Simulation summary

I3NaSr in R-3, rhombohedral / diffusion Monte Carlo on cohesion (with LDA's fixed nodes, against r²SCAN) / correction by diffusion Monte Carlo to the cohesive energy 0.06 eV per atom
Ga2NSc6 in Fm-3m, cubic / r2SCAN (remark: the magnetic order is undecided) / largest atomic moment 0.08 μB / magnetisation 0.08 T / size of the spin polarisation at Fermi level 4 % / lead of parallel spins over the best other order 1 meV per magnetic atom